the gas-phase dissociative ionization e⁻ + BH(tBu)2 → BH(tBu)⁺ (rearranged) + tBu + 2 e⁻ was studied in r²SCAN-D4//ωB97X-D3(BJ) (remark: not checked against measurements), where its 0 K thermochemical limit for the reaction equals 9.28 eV. Within r²SCAN-D4//ωB97X-D3(BJ), the gas-phase reaction Sb(tBu)Cl₂ + e⁻ → tBu⁺ + SbCl₂ + 2 e⁻ (remark: not checked against measurements) is found to have a 0 K thermochemical limit for the reaction of 8.74 eV. Within r²SCAN-D4//ωB97X-D3(BJ), the gas-phase dissociative ionization e⁻ + Mg(SiMe3)Cl → Mg(SiMe3)⁺ + Cl + 2 e⁻ (remark: not checked against measurements) is found to have a 0 K thermochemical limit for the reaction of 10.70 eV. the gas-phase dissociative ionization e⁻ + GeCl2(OiPr) → GeCl(OiPr) + Cl⁺ + 2 e⁻ was studied in CCSD(T)//ωB97X-D3(BJ) (remark: not checked against measurements), where its 0 K thermochemical limit for the reaction equals 14.69 eV. Within B2GP-PLYP-D3(BJ)//ωB97X-D3(BJ), the gas-phase dissociative ionization e⁻ + Mg(SiMe3)2 → Mg(SiMe3)⁺ + SiMe3 + 2 e⁻ (remark: not checked against measurements) is found to have a 0 K thermochemical limit for the reaction of 7.96 eV. the gas-phase dissociative ionization e⁻ + CrCp(OH) → CrCp + OH⁺ + 2 e⁻ was studied in r²SCAN-D4//ωB97X-D3(BJ) (remark: not checked against measurements), where its 0 K thermochemical limit for the reaction equals 17.49 eV. the gas-phase dissociative electron attachment e⁻ + Sc(OH)(OEt)2 → Sc(OH)(OEt) + OEt⁻ was studied in B2GP-PLYP-D3(BJ)//ωB97X-D3(BJ) (remark: not checked against measurements), where its 0 K thermochemical limit for the reaction equals 3.33 eV. the gas-phase dissociative electron attachment e⁻ + Hf(SiCl3)(NMe2)3 → Hf(SiCl3)(NMe2)2⁻ + NMe2 was studied in r²SCAN-D4//ωB97X-D3(BJ) (remark: not checked against measurements; a ground state's spin is unsure), where its 0 K thermochemical limit for the reaction equals 3.11 eV. the gas-phase dissociative ionization e⁻ + MgH(NMe2) → MgH + NMe2⁺ (rearranged) + 2 e⁻ was studied in r²SCAN-D4//ωB97X-D3(BJ) (remark: not checked against measurements), where its 0 K thermochemical limit for the reaction equals 8.61 eV. the gas-phase dissociative ionization e⁻ + MoCl4(OMe) → MoCl4⁺ + OCH3 + 2 e⁻ was studied in CCSD(T)//ωB97X-D3(BJ) (remark: not checked against measurements; some of this molecule's thresholds have a large triples correction), where its 0 K thermochemical limit for the reaction equals 11.21 eV. Within ωB97M-V//ωB97X-D3(BJ), the gas-phase dissociative ionization e⁻ + Hf(NMe2)3(SMe) → Hf(NMe2)3 + SMe⁺ (rearranged) + 2 e⁻ (remark: not checked against measurements) is found to have a 0 K thermochemical limit for the reaction of 12.00 eV. Within PBE0-D3(BJ)//ωB97X-D3(BJ), the gas-phase dissociative electron attachment e⁻ + Cu(acac)(py) → Cu(py) + acac⁻ (acac: acetylacetonato, py: pyridine) (remark: not checked against measurements) is found to have a 0 K thermochemical limit for the reaction of 1.32 eV. Within ωB97M-V//ωB97X-D3(BJ), the gas-phase ion-pair formation e⁻ + CrCp(CO)2(NO) → Cr(CO)2(NO)⁺ + Cp⁻ + e⁻ (remark: not checked against measurements; far from the other functionals; the double hybrid and the other functionals disagree; a ground state's spin is unsure; spin-contaminated) is found to have a 0 K thermochemical limit for the reaction of 9.11 eV. the gas-phase dissociative electron attachment e⁻ + Mg(SiMe3)2 → Mg(SiMe3)⁻ + SiMe3 was studied in B2GP-PLYP-D3(BJ)//ωB97X-D3(BJ) (remark: not checked against measurements), where its 0 K thermochemical limit for the reaction equals 1.39 eV. Within CCSD(T)//ωB97X-D3(BJ), the gas-phase dissociative electron attachment e⁻ + Si(OH)2(OEt)2 → Si(OH)(OEt)2 + OH⁻ (remark: not checked against measurements) is found to have a 0 K thermochemical limit for the reaction of 4.16 eV. Within B2GP-PLYP-D3(BJ)//ωB97X-D3(BJ), dissociative electron attachment to gas-phase ScCl₃(py) yielding ScCl₃⁻ and pyridine (py: pyridine) (remark: not checked against measurements) is found to have a 0 K thermochemical limit for the reaction of 0.06 eV. the gas-phase ion-pair formation e⁻ + CrO2(OH)(OtBu) → CrO2(OH)⁻ + OtBu⁺ (rearranged) + e⁻ was studied in ωB97M-V//ωB97X-D3(BJ) (remark: not checked against measurements; the double hybrid and the other functionals disagree), where its 0 K thermochemical limit for the reaction equals 5.95 eV. Within B2GP-PLYP-D3(BJ)//ωB97X-D3(BJ), the gas-phase dissociative ionization e⁻ + P(NHMe)3 → P(NHMe)2 + NHMe⁺ (rearranged) + 2 e⁻ (remark: not checked against measurements) is found to have a 0 K thermochemical limit for the reaction of 9.17 eV. the gas-phase dissociative ionization e⁻ + GeH3(NEt2) → GeH2(NEt2) + H⁺ + 2 e⁻ was studied in CCSD(T)//ωB97X-D3(BJ) (remark: not checked against measurements), where its 0 K thermochemical limit for the reaction equals 16.99 eV. the gas-phase dissociative ionization e⁻ + AlCl2(NMe2) → AlCl2 + NMe2⁺ (rearranged) + 2 e⁻ was studied in ωB97M-V//ωB97X-D3(BJ) (remark: not checked against measurements), where its 0 K thermochemical limit for the reaction equals 9.80 eV. the gas-phase dissociative electron attachment e⁻ + MnCp(CO)(CNMe) → Mn(CO)(CNMe)⁻ + Cp (CNMe: methyl isocyanide) was studied in PBE0-D3(BJ)//ωB97X-D3(BJ) (remark: not checked against measurements; a ground state's spin is unsure; an electronic state is unsure), where its 0 K thermochemical limit for the reaction equals 2.70 eV. the gas-phase dissociative electron attachment e⁻ + Hf(OMe)4(thf) → Hf(OMe)3(thf)⁻ (as loosely held pieces) + OCH3 (thf: tetrahydrofuran) was studied in B2GP-PLYP-D3(BJ)//ωB97X-D3(BJ) (remark: not checked against measurements), where its 0 K thermochemical limit for the reaction equals 5.12 eV. the gas-phase dissociative ionization e⁻ + As(SMe)3 → As(SMe)2⁺ + SMe + 2 e⁻ was studied in CCSD(T)//ωB97X-D3(BJ) (remark: not checked against measurements), where its 0 K thermochemical limit for the reaction equals 9.26 eV. Within r²SCAN-D4//ωB97X-D3(BJ), the gas-phase dissociative electron attachment e⁻ + BMe2(Me-amd) → BMe2 + Me-amd⁻ (Me-amd: N,N'-dimethylacetamidinato) (remark: not checked against measurements) is found to have a 0 K thermochemical limit for the reaction of 3.19 eV.